First-principles data

When tetragonal Pt9PdTi2 [P4/mmm] is calculated with r2SCAN meta-GGA, the resistivity times mean free path along worst axis is 18.4 ×10⁻¹⁶ Ω m². We ran r²SCAN+U on triclinic Mo2ZnO4 [P1] and found that its volume is 11.9 Å³ per atom. We ran r2SCAN meta-GGA on CrP4 [C2/c] and found that its nearest neighbours (P–P) is 2.18 Å and its nearest neighbours (Cr–P) is 2.30 Å. We ran r2SCAN meta-GGA on monoclinic Ru2La2Si2C [C2/m] and found that its interband ε2 (3 eV) is 14 and its interband ε2 (5 eV) is 8.3. When monoclinic WF5 [C2/c] is calculated with HSE06 hybrid DFT, the calculated least direct gap is 1.72 eV. When C14H18N4O12Zn [P-1] is calculated with r²SCAN+rVV10, the elastic constant (C44) is 9.2 GPa, the elastic constant (C55) is 13.5 GPa, the elastic constant (C66) is 20.8 GPa, the elastic constant (C14) is 2.2 GPa, the elastic constant (C15) is 6.2 GPa and the elastic constant (C16) is -6.1 GPa. When monoclinic PdMg2Si2 [C2/m] is calculated with r2SCAN meta-GGA, the electrons per atom (filled shells, Pd 4d) is 9.4, the band centre from the Fermi level (filled shells, Pd 4d) is -4.38 eV, the electrons per atom (filled shells, Si 3p) is 3.5 and the band centre from the Fermi level (filled shells, Si 3p) is -3.53 eV. When NaLiBr2 [I-42d] is calculated with r²SCAN+rVV10 shifted to the HSE06 gap, the onset of direct absorption at 1 per μm is 5.69 eV, the calculated onset above band gap is 0.05 eV, the onset of direct absorption at 10 per μm is 6.28 eV, the direct absorption at 589 nm is 0.00 per μm and the efficiency of an ideal solar cell 0.5 μm thick by direct absorption is 0.0 %.